Computed values

| Formula | Symmetry | Functional | E_form [eV/atom] |
|---|---|---|---|
| ZnAl | R-3m | r2SCAN+D4 | 0.02 |